| crystal | symmetry | system | method | remark | result |
|---|---|---|---|---|---|
| rhombohedral RuNi₂AgAl₄ | #166 | neutral antisite Ru on the Ni sublattice (Ru_{Ni}), 32 atoms/cell | rSCAN | - | average DOS within approximately ±0.4 eV of the Fermi level 0.322 states/eV per atom |
| (101̄0) rhombohedral Cd₃In surface | #166 | film thickness 4.8 Å | DFT-r2SCAN | - | work function Φ 3.89 eV |
| monoclinic HZO | #14 | - | DFT-PBEsol | - | volume 12.6 A^3/atom |
| tetragonal PZT 50/50 | #107 | - | MACE-MPA-0 (machine-learned potential) | - | ΔEf -2.52 eV per atom |
| WSiC2 | P63mc | (11-20) surface, 7.7 Å film | r²SCAN+SOC | - | average DOS within approximately ±0.2 eV of the Fermi level 0.413 states/eV per atom |
| rhombohedral InGaO₃ | #155 | neutral vacant O site (Va_{O}) (next to 2 Ga and 2 In), 40-atom supercell, referenced to the pure elements | DFT-PBEsol | - | defect formation enthalpy ΔHf 3.42 eV |
| (112̄0) hexagonal TaPbS₂ surface | #194 | film thickness 8.4 Å | r²SCAN+SOC | doubtful | average DOS within approximately ±0.2 eV of the Fermi level 0.567 states/eV per atom |
| monoclinic Ti₂GeO₆ | #5 | - | DFT-PBEsol | - | highest Γ-point phonon frequency of the simulation cell 953.0 cm^-1; GeO₂–TiO₂ mixing energy (P3121 endmembers as reference) 1.108 meV/atom |
| hexagonal K₆MnSe₄ | #186 | - | DFT-PBEsol | - | maximum local spin moment 4.151 Bohr magnetons |
| HfNiGeSi | Pmn21 | - | PET-OMat-S (machine-learned potential) | - | volume 15.5 A^3/atom |
| (112̄0) trigonal InAuNiSn surface | #156 | film thickness 4.1 Å | DFT-PBEsol | - | work function Φ 4.33 eV |
| (010) orthorhombic SiGe surface | #44 | d_slab = 11.9 Å, hydrogen termination | DFT-PBEsol | - | VBM depth below vacuum 4.48 eV |
| rhombohedral Hf₂Ti₃CN₄ | #166 | - | MACE-MPA-0 (machine-learned potential) | - | ΔEf -1.63 eV per atom |
| Sn2GeSiO8 | C2 | - | DFT-r2SCAN | - | electron band mass 0.47 m0 |
| SnGeSi2C4 | Pm | neutral Ge-on-Sn antisite, 32-atom cell, from the pure elements | PET-MAD-S 1.6 (machine-learned potential) | - | defect formation enthalpy ΔHf -1.49 eV |
| triclinic Zr₂Sn₂S₃Se₅ | #1 | neutral antisite S on the Se sublattice (S_{Se}) (site 1 of 5), 24 atoms/cell | optB86b-vdW | - | computed widest gap in the density of states around EF 0.373 eV; computed E_LUMO − E_HOMO 0.373 eV |